Simulation summary

Q: What does r²SCAN give for Ag on the Cu site (AgCu) (site 4 of 4) in Al4Cu4Mo3 (Cm) (1-in-12 replacement)?
A: The substitution energy E_sub is 0.90 eV.

Task: estimate the r2SCAN+SOC result for In on the Cd site (InCd) in CdCu2O4 (I4_1/a) (1-in-4 replacement).
Answer: substitution energy E_sub -1.61 eV

Q: What does MACE-MPA-0 (machine-learned potential) give for Na on the Ca site (NaCa) (next to 12 Al and 4 Ca) in Al8YCa3 (P3m1) (1-in-9 replacement)?
A: The substitution energy E_sub is 0.93 eV.

Q: What does MACE-MPA-0+D3(BJ) (machine-learned potential) give for P on the S site (PS) (6-fold site) in Au2KRbS2 (Amm2) (1-in-8 replacement)?
A: The substitution energy E_sub is 1.62 eV.